When CsCrICl2 in Fmmm, orthorhombic is calculated with r2SCAN+rVV10, the formation enthalpy is -1.56 eV per atom. When H4SiO4 (phase not stated) is measured, the formation enthalpy is -1481.1 kJ/mol (298 K). When Si2O3(OH)2·3H2O in P1, triclinic is calculated with r2SCAN+rVV10, the formation enthalpy is -1.70 eV per atom. We ran DFT-r2SCAN on Mo4SbAs3 in Pm and found that its formation enthalpy is -0.13 eV per atom. We ran r2SCAN+rVV10 on GaReCl8 in Cmcm and found that its formation enthalpy is -1.06 eV per atom. Experiment gives MgGa2 (phase not stated) a formation enthalpy of -27.72 kJ/mol (derived from measured fusion and liquid mixing enthalpies, fusion and mixing calorimetry). We ran DFT-r2SCAN on MgGa2 in P6/mmm and found that its formation enthalpy is -0.09 eV per atom. When PbBiFeS4 in Imm2, orthorhombic is calculated with DFT-r2SCAN, the formation enthalpy is -0.48 eV per atom. We ran DFT-r2SCAN on FeRuP4 in P2/m and found that its formation enthalpy is -0.54 eV per atom. We ran DFT-r2SCAN on Pb3O2S in I4/mmm, tetragonal and found that its formation enthalpy is -0.94 eV per atom. When K2BeS2 in Ibam, orthorhombic is calculated with DFT-HSE06, the formation enthalpy is -1.25 eV per atom. We ran DFT-r2SCAN on Ba4P2O in Cmce, orthorhombic and found that its formation enthalpy is -1.69 eV per atom. When Bi2TcO5 in C2/c is calculated with DFT-HSE06, the formation enthalpy is -1.28 eV per atom. When Gd4O2N2Se in R-3m is calculated with DFT-r2SCAN, the formation enthalpy is -2.57 eV per atom.